Calculated properties

Within r²SCAN+rVV10, PtSe2 (space group R-3m) is found to have a cell length a of 3.697 Å, a unit-cell parameter c of 17.30 Å, a crystallographic density D_x of 8.590 g/cm3, an average nearest-neighbor distance of 2.511 Å and a mean interatomic distance between platinum and its 6 nearest neighbouring atoms of 2.511 Å. Experiment gives PtSe2 (P-3m1) a density of 9.53 g/cm³.